DFT results

Q: What does ωB97X-D3(BJ) give for the gas-phase silylation TaI5 + SiH2Cl2 → Ta(SiHCl2)I4 + HI?
A: The length of the newly formed H–I bond in the second product is 1.61 Å and the H-I Mayer BO (bond formed, product 2) is 0.99.

Q: What does transition-state theory on rev-vdW-DF2//r2SCAN+rVV10 give for the reaction O-H* + Hf(NMe2)4 → O-Hf(NMe2)3* + HNMe2 (Hf(NMe2)4 = tetrakis(dimethylamido)hafnium) on a-Ta2O5 slab with 4.7 surface OH per nm² (A = 1.27 nm², P = 10 Pa) (remark: this method missed its lab check on sticking probabilities; an upper limit; no saddle was found; one patch of a glass that a learned potential made; the slab has a lower form; with estimated vibrations)?
A: The log10(net TOF / s⁻¹) at 150 °C, without competing reactions is 4.1, the log10(net TOF / s⁻¹) at 250 °C, without competing reactions is 4.1, the log10(net TOF / s⁻¹) at 350 °C, without competing reactions is 4.0 and the log10(net TOF / s⁻¹) at 450 °C, without competing reactions is 4.0.

Q: What does a collision-limit estimate on ωB97M(2)//PBE0-D3(BJ) with Lindemann falloff give for the gas-phase reaction Zn(N(CH3)2)(C2H5) → Zn(C2H5) + N(CH3)2 (remark: not checked against measurements)?
A: The decadic logarithm of the maximum rate coefficient in s⁻¹ at 300 °C in 100 Pa of N2 is -8.2.

Q: What does r2SCAN-D4/SMD//B3LYP-D4 give for the HF-promoted aqueous hydrolysis of the Si-Si bond of Si(SiH3)(OH)2-SiH3 (Si cluster model) (extra explicit H2O: 3, etchant: 1 mol/L, pathway: direct, no adduct) (remark: this method missed its lab check)?
A: The ΔG(separated reactants → reactant complex) at 25 °C is 11.8 kJ/mol, the G_rel of TS1 (Si-O formation, Si-Si scission, H transfer, T = 25 °C, isolated reactants as zero) is 90.5 kJ/mol, the G_rel of the intermediate after bond scission and attachment of a new group to the center (25 °C, reference: separated reactants) is 81.1 kJ/mol, the ΔG(TS2, 2 H transfers) vs. separated reactants at 25 °C is 73.7 kJ/mol and the ΔG of the product complex vs. separated reactants (25 °C) is -88.3 kJ/mol.

Task: estimate the optB88-vdW//rev-vdW-DF2 result for Ir(CH2CHCH2)* + O* -> Ir(CH2CCH2)* + OH* on Ir (211) (remark: this method puts whole depositions too far uphill).
Answer: ΔEr (each adsorbed species calculated separately) 0.17 eV

Task: estimate the HSE06 on r2SCAN geometries result for an O atom (bonded to 1 In and 2 Ga; 3.82 Å from the defect) at an O vacancy holding two H (charge 0; as two H on metals; the missing O was bonded to 1 Ga and 2 Zn; nearest metals Zn at 1.7 Å, Ga at 2.2 Å, Zn at 2.6 Å, Zn at 3.3 Å and Ga at 3.7 Å) in a-InGaZnO4 at a low density of 5.53 g/cm³ (remark: such values missed their lab check; a learned potential made the glass; includes a lasting rearrangement of the glass).
Answer: oxygen-17 quadrupolar coupling C_Q 5.34 MHz

Task: estimate the HISS result for a near-interface Si dangling bond with three Si neighbours in Al:HfO2/SiO2/Si(001) (0.7 Å into the silicon from its lower (001) interface with SiO2 (interface 4)) (remark: one site in one model; shallow levels aren't counted).
Answer: ground-state charge state in the p-type limit (EF at the Si VBM) 1 e and charge state of lowest formation energy at the Si conduction band minimum -1 e

Q: What does harmonic transition-state theory on optB88-vdW//rev-vdW-DF2 give for the reaction Al(CH3CH(CH2)CH3)2(Me-amd)* → Al(CH3CH(CH2)CH3)2* + Me-amd* on Al/Rh-terminated RhAl(110) (Me-amd: N,N'-dimethylacetamidinate) (remark: the same calculation in rev-vdW-DF2 missed its lab check on barriers)?
A: The log10 of the rate constant of the forward reaction in s⁻¹ at 200 °C is 11.2, the log10 of the rate constant of the forward reaction in s⁻¹ at 300 °C is 11.5, the log10 of the rate constant of the forward reaction in s⁻¹ at 400 °C is 11.8, the common logarithm of the rate constant of the back reaction in s⁻¹ per site, at 300 °C and unit coverages is 8.2 and the log10 of the reaction probability per incident gas molecule at 300 °C is 0.0.

Q: What does ωB97M-V/C-PCM//B3LYP-D4 give for the aqueous cleavage of the Si-Si bond of Si(SiH3)2(OH)-SiH3 (a cluster model of silicon) by HO2⁻ (keeping its O-O bond) (3 further explicit waters, etchant at 1 mol/L, associative path) (remark: this method missed its lab check)?
A: The Gibbs free energy barrier at 25 °C (largest rise from the reactants or any preceding minimum) is 39.2 kJ/mol and the log10 of the Eyring rate constant per bond (s⁻¹) at 25 °C and 1 M etchant is 5.9.

Q: What does ωB97M-V/SMD//B3LYP-D4 with 12 explicit outer waters give for [Al(H2O)6]^3+ + H3SiO4^- <=> [Al(H3SiO4)(H2O)5]^2+ + H2O (aqueous) (ligand, in any protonation state: silicate) (remark: this method missed its lab check; the method's mean absolute error on like measurements is 1.8 log units)?
A: The decadic logarithm of the complexation constant at 25 °C is 5.1 and the standard molar Gibbs energy of reaction at 25 °C is -29.3 kJ/mol.

Q: What does CCSD(T)//PBE0-D3(BJ) give for the gas-phase reaction Ti(iBu)(OMe)3 → TiH(OMe)3 + Me2C=CH2 (remark: not checked against measurements)?
A: The ΔrH(298 K) is 109.7 kJ/mol.

Q: What does HSE06-D3//r2SCAN+rVV10 give for Co(MeCp)2 adsorbed on hydroxylated α-Al2O3(0001), with 15.3 bridging OH per nm² (undissociated, 0.73 molecules/nm²) (remark: not checked against measurements)?
A: The adsorbate binding energy Eb (more negative = stronger binding) is -0.90 eV.

Q: What does scalar-relativistic r2SCAN give for an isolated pair of neutral Ne and Lu atoms (lowest electronic state found, positive if the Lu end is positive)?
A: The dipole moment μ at an interatomic distance of 3.25 Å is -0.39 D.

Task: estimate the r2SCAN ΔSCF on r2SCAN+rVV10 geometries result for a surface Mo atom (bonded to H and 10 Mo, and to F of the adsorbate; level with the adsorbate-free surface's top heavy atom) beside reacted HF (split into F (on Mo) and H (on Mo)) on uncovered (110) face of molybdenum (0.89 nm⁻² coverage) (remark: its lab check passed, but had no case like this; other products may be lower).
Answer: Mo 3d5/2 core-level binding energy relative to EF (calibrated against one experimental peak) 227.93 eV, ΔBE(Mo 3d5/2) vs. the substrate peak 0.04 eV, initial-state Mo 3d5/2 chemical shift referenced to the substrate signal 0.19 eV and Mo 3d5/2 XPS shift due to final-state effects, measured from the substrate's own peak -0.15 eV

Q: What does GGA-PBEsol give for randomly distributed C interstitials in Si2 Ti1 (space group No. 70) (c = 2.9/100 per lattice site)?
A: The r.m.s. atomic displacement √⟨u²⟩ relative to the lattice sites is 0.11 Å, the largest principal strain against the perfect crystal at equal volume (in any cell, uncertain by up to 2 points) is 1.3 %, the average interstitial–Si coordination number is 4 and the average interstitial–Ti coordination number is 0.1.

Q: What does scalar-relativistic r2SCAN give for the neon–thallium neutral-atom pair in isolation (lowest electronic state found, positive when Tl carries the partial positive charge)?
A: The dipole moment μ at an interatomic distance of 0.6 Å is -1.35 D, the dipole moment μ at an interatomic distance of 0.7 Å is -1.09 D, the dipole moment μ at an interatomic distance of 0.8 Å is -0.63 D, the dipole moment μ at an interatomic distance of 0.9 Å is -2.04 D, the dipole moment μ at an interatomic distance of 1 Å is -4.35 D and the dipole moment μ at an interatomic distance of 1.1 Å is -3.59 D.

Q: What does r2SCAN+rVV10 give for the NF3 adsorption complex on an amorphous SiO2 surface carrying Si-CH3 groups (4.1 groups/nm²) (undissociated, 0.69 molecules/nm²) (remark: one small patch, and a learned potential made the glass; at best metastable, as a reacted form is lower in r2SCAN+rVV10)?
A: The minimum nonbonded N(ads)···H(surf) distance is 2.52 Å and the largest change in F–N bond distance upon adsorption is 0.007 Å.

Task: estimate the r²SCAN result for InP (space group F-43m) doped with 7.3×10²⁰ cm⁻³ Se occupying 3.7% of the P sublattice (periodic dopant array, charge state q = 0, cell fixed to the undoped r2SCAN+rVV10 lattice, no SOC) (remark: the same calculation in HSE06 missed its lab check).
Answer: calculated energy gap change due to doping, between the band edges of host character -0.037 eV

Q: What does TASK on r2SCAN geometries give for SiGe (space group F-43m) doped with 7.3×10²⁰ cm⁻³ Sn occupying 3.12% of the Si sublattice (ordered alloy supercell, periodic charge-neutral doping, pristine r2SCAN lattice constants, SOC not included) (remark: not checked against measurements)?
A: The energy shift of the top of the valence band on doping, with the cores of the host atoms lined up is 0.036 eV, the remaining spectral weight at the top of the valence band is 98 %, the Sn character at the top of the valence band is 3.2 %, the host-core-aligned shift of the conduction band minimum (CBM) with doping is -0.004 eV, the spectral weight retained by the conduction band edge is 95 % and the fraction of the conduction band edge state on tin is 1.5 %.

Q: What does r2SCAN on r2SCAN+rVV10 geometries give for reacted SiMe3Cl (split into C3H9Si (on O) and Cl (on In)) on bare bixbyite In2O3(111) (coverage 0.56 per nm²) (remark: other products may be lower)?
A: The adsorbate-induced VL shift vs. the surface before adsorption is -0.09 eV.

Q: What does PBE0-D3(BJ) give for the gas-phase reaction BMe2I → BMeI + Me (remark: not checked against measurements)?
A: The BDE_298 is 423.9 kJ/mol and the entropy of reaction at 298 K and 1 bar is 165 J/(mol K).

Task: estimate the HSE result for (Ca, Si)-codoped w-AlN with Ca on 12.5% and Si on 12.5% of cation sites (zero external stress, random alloy modelled by one Al36Ca6Si6N48 SQS, no domain walls) (remark: not checked against measurements).
Answer: stiffness matrix element C11 331 GPa, stiffness matrix element C12 135 GPa, stiffness matrix element C13 108 GPa, stiffness matrix element C33 316 GPa and stiffness matrix element C44 100 GPa

Task: estimate the rev-vdW-DF2//r2SCAN+rVV10 result for the etch step (*Si)SiH2Cl + HF(g) + H2O(g) → *SiH + H2O(g) + SiH2ClF(g) (HF breaking the last Si-Si back bond, with H2O as the proton's relay) on Si(111), with one H on each top Si atom (1.15 nm² cell) (remark: r2SCAN+rVV10 missed its lab check on barriers).
Answer: E_act (adsorbed reactants → TS) 1.07 eV, transition-state energy minus the sum of the isolated reactant energies 0.38 eV, transition-state energy relative to the adsorbed products 1.73 eV and effective barrier (largest energy rise from an earlier to a later state along the pathway, including desorption) 1.07 eV

Task: estimate the PBE0-D3(BJ)//ωB97X-D3(BJ) result for the gas-phase ion-pair formation e⁻ + AlH2(NEtMe) → AlH(NEtMe)⁺ + H⁻ + e⁻ (remark: not checked against measurements).
Answer: thermochemical onset at 0 K 9.12 eV